{"formula": "monoclinic Rb2LaPaSe4", "sg": "P2/m", "xc": "r2SCAN+rVV10", "(ρλ)_max (worst transport axis) [×10⁻¹⁶ Ω m²]": 660}
{"formula": "tetragonal Pd2CuZn", "sg": "P4/mmm", "xc": "DFT-r2SCAN", "(ρλ)_max (worst transport axis) [×10⁻¹⁶ Ω m²]": 16.7}